{"formula": "ZrPbTeSe6", "sg": "Cm", "xc": "LDA+SOC", "remark": "doubtful: it includes the strain energy of another functional's geometry", "energy of mixing from Pb2TeSe6 and Zr2TeSe6 in the C2/m structure [meV/atom]": 60.97}